First-principles data

diamond cubic Si in Fd-3m, Ge on Si's site next to interstitial C, charge +1, Cs symmetry, atom: the defect's C, with 3 Si as neighbours by r2SCAN => on-site force constant along the stiffest axis (all other atoms fixed) 27.4 eV/Å², middle eigenvalue of the on-site force-constant matrix with all other atoms held fixed 25.4 eV/Å², on-site force constant along the softest direction (all other atoms fixed) 3.82 eV/Å²
gas-phase dissociative ionization e⁻ + SnPhCl3 → SnCl3⁺ + Ph + 2 e⁻ by r2SCAN-D4//ωB97X-D3(BJ) (remark: not checked against measurements) => 0 K thermochemical threshold energy 11.72 eV
hexagonal GaN, defect pair of the N vacancy and a Li-on-Ga substitution, net spin moment: 0 μB for charge +1, 1 μB for charge 0 by HSE06 (remark: one charge is never the lowest (negative U)) => E(+1/0) - E<sub>VBM</sub> 1.40 eV, E<sub>CBM</sub> - E(+1/0) 1.82 eV
HfO<sub>2</sub>(001) (monoclinic, clean surface), C atom (bonded to H and 2 C; one of 3 alike) of intact adsorbed pyridine, adsorbed at an areal density of 0.95/nm² by PBEsol ΔSCF on r2SCAN+rVV10 geometries (remark: its lab check passed, but had no case like this; the surface is metastable, as it has a lower form; a bond of the surface opens) => C 1s XPS binding energy referred to the vacuum level of the surface before adsorption and calibrated to a single measured peak 291.18 eV
interlayer of carbon (8.2 atoms/nm²) sandwiched between the Al-terminated and Al<sub>2</sub>-terminated (110) surfaces of θ-phase CuAl<sub>2</sub>, bottom-up layer sequence, 0° between close-packed rows by r2SCAN (remark: an idealized interface; a lower structure may exist) => minimum C–Al separation 1.97 Å, minimum C–Cu separation 3.17 Å
amorphous form of InGaZnO<sub>4</sub>, Zn atom (bonded to 4 O; 2.62 Å from the defect) at interstitial H (charge +1; as a hydroxyl; nearest metals Ga at 2.5 Å, Zn at 2.6 Å, Zn at 2.7 Å, In at 2.7 Å and Zn at 3.1 Å) by r2SCAN (remark: not checked against measurements; a learned potential made the glass; without the cell's charged background, about 0.2 eV higher per unit of positive charge; with the core hole its sign may differ) => initial-state Zn 1s core-level binding energy shift relative to the Zn average in the defect-free film -0.18 eV, initial-state Zn 1s core-level shift (CLS) from the same atom's binding energy in the pristine structure 0.31 eV
NiAl in Pm-3m, Mo on Ni's site by r2SCAN => defect relaxation volume (216-site supercell) 8.4 Å^3, distance from the point-defect atom to the closest aluminum atom 2.54 Å, Bader charge of the Mo defect atom -2.78 e
amorphous SiO<sub>2</sub> surface bearing 4.1 OH groups per nm², reaction [CH3O3S]* + MoCl5 → Cl* + [CH3O3S]MoCl4 at a full inhibitor layer of methanesulfonic acid (bound by MeSO3H + OH* → CH3SO3* + H2O; 3.4 per nm²), less one molecule per cell,, at a gas pressure of 10 Pa, in a 1.45 nm² simulation cell by transition-state theory on r2SCAN+rVV10 (remark: not checked against measurements; a higher saddle may lie on the way; from a constrained structure, not a true saddle; one patch of a glass that a learned potential made; the slab has a lower form; with estimated vibrations) => Arrhenius activation energy for reaction from the adsorbed state (400 °C) 1.41 eV, log10 A (s⁻¹), reaction from the adsorbed state, 400 °C 13.2, log10(k/s⁻¹) from the adsorbed state at 400 °C 2.6, base-10 logarithm of the reverse rate coefficient in s⁻¹ at 400 °C 7.8, log10 of the reaction probability per surface collision at 400 °C -8.6
clean TiN(100), reaction Ru(tmm)(CO)3 → Ru(tmm)(CO)2* + CO* (Ru(tmm)(CO)3 = tricarbonyl(trimethylenemethane)ruthenium) at a full inhibitor layer of trimethoxy(propyl)silane (bound by Si(nPr)(OMe)3 → SiC5H13O2* + CH3O*; 1.7 per nm²), less one molecule per cell,, at a gas pressure of 10 Pa, in a 1.78 nm² simulation cell by transition-state theory on optB88-vdW//r2SCAN+rVV10 (remark: not checked against measurements; with estimated vibrations) => Arrhenius activation energy for reaction from the adsorbed state (250 °C) 0.92 eV, log10(k/s⁻¹) from the adsorbed state at 250 °C 4.2, base-10 logarithm of the reverse rate coefficient in s⁻¹ at 250 °C 9.1, log10 of the forward turnover frequency in s⁻¹ at 250 °C, neglecting the reverse reaction 3.6
reaction WOF4(g) + 5 SiH4(g) → WSi2(s) + 2 SiF2(g) + SiO(g) + 10 H2(g) by rev-vdW-DF2 (remark: this method missed its lab check, putting depositions too far uphill) => reaction energy (electronic) -0.16 eV, free energy change of the reaction at 200 °C, 1 bar of each gas -4.53 eV, free energy change of the reaction at 300 °C, 1 bar of each gas -5.36 eV, free energy change of the reaction at 400 °C, 1 bar of each gas -6.20 eV
F-terminated m-ZrO<sub>2</sub>(-111) (18.0 F nm⁻²), reaction Zr(PMe3)* + 4 F* → Zr vacancy + ZrF4(PMe3)(g) at a top Zr atom (originally bonded to already come out onto the surface, 6.4 Å from its site, and has 6 F), reconstructed surface, 1.33 nm² cell by r2SCAN+rVV10 (remark: not checked against measurements; a state may be metastable; the surface has many rebuilt forms, and lower ones may exist; the surface is metastable, as it has a lower form) => ΔE<sub>des</sub> of the etch product 2.99 eV
amorphous form of Ga<sub>2</sub>O<sub>3</sub>, Ga atom (bonded to 5 O at 1.88 to 2.04 Å), non-defective cell, melt-quench realization 1 by HSE06 on r2SCAN geometries (remark: such values missed their lab check; a learned potential made the glass; the sign means little, as η is near 1) => ⁷¹Ga C_Q -4.8 MHz
the gas-phase dissociative electron attachment e⁻ + SnMe2I → SnMeI⁻ + CH3 by r2SCAN-D4//ωB97X-D3(BJ) (remark: not checked against measurements) => 0 K thermochemical threshold energy -0.13 eV
I-atom loss on electron ionization of gaseous CFBrI<sub>2</sub> (products: CFBrI⁺ + I + 2 e⁻) by ωB97M-V//ωB97X-D3(BJ) => 0 K thermochemical threshold energy 9.57 eV
3R-stacked bilayer WS<sub>2</sub> (AbA BcB), ε<sub>xx</sub> = ε<sub>yy</sub> = +4%, atomic planes listed from the bottom, A/B/C for anions and a/b/c for cations by LDA (remark: not checked against measurements) => valence band edge referenced to the upper vacuum level -5.296 eV, vacuum-aligned CBM (top-side vacuum reference) -4.783 eV
gas-phase bond cleavage in OsO<sub>2</sub>⁻ yielding OsO + O⁻ by ωB97M-V//ωB97X-D3(BJ) (remark: not checked against measurements; a ground state's spin is unsure; spin-contaminated; lacks the spin-orbit correction) => energy of dissociation at 0 K 7.71 eV